Computed values

Crystal	Space group	Functional	Formation energy per atom [eV per atom]
inverse spinel zinc orthostannate	Imma, #74	r²SCAN	-1.72